First-principles data

Task: estimate the DFT-PBE result for Ge3C (space group P3m1).
Answer: mean atomic volume 18 Å3/atom